At the PBEsol level, cubic Au₂S [Pn3̄m] (at 4 GPa) shows a hole mass (harmonic mean over directions) of 0.343 m_e.